Simulation summary

| crystal | symmetry | system | theory | formation energy in BEEF-vdW [eV per atom] | spread of the formation energy over BEEF-vdW's ensemble [eV per atom] | spread of the energy above the mixture of its competing phases [meV per atom] | share of the ensemble in which it lies below the mixture of its competing phases [%] |
|---|---|---|---|---|---|---|---|
| Li₃Zr₃TiNi₄In₃Pb | Cm, #8 | compare: mixture | BEEF-vdW | -0.324 | 0.085 | 36 | 2 |